First-principles data

amorphous oxide with a metal composition of In:Ga:Zn = 3:1:2, O atom (bonded to 1 In, 1 Ga and 2 Zn; 3.93 Å from the defect) at an O vacancy (charge +2; the missing O was bonded to 1 In, 2 Ga and 1 Zn; nearest metals Zn at 2.0 Å, In at 2.1 Å, Ga at 2.2 Å, Ga at 2.3 Å and In at 3.7 Å); LAK on r2SCAN geometries (remark: such values missed their lab check; a learned potential made the glass; includes a lasting rearrangement of the glass); ¹⁷O C_Q -2.12 MHz
amorphous oxide with a metal composition of In:Ga:Zn = 5:1:6, O atom (bonded to 4 Zn; 3.05 Å from the defect) at an O vacancy holding one H (charge -1; as H on metal; the missing O was bonded to 2 In and 2 Zn; nearest metals Zn at 1.9 Å, In at 2.1 Å, In at 2.1 Å, Zn at 2.5 Å and In at 3.2 Å); LAK on r2SCAN geometries (remark: such values missed their lab check; a learned potential made the glass; it may ionize in a larger cell; metals trap two of the electrons, and in HSE06 such forms are almost never as stable as charge +1); ¹⁷O C_Q -1.47 MHz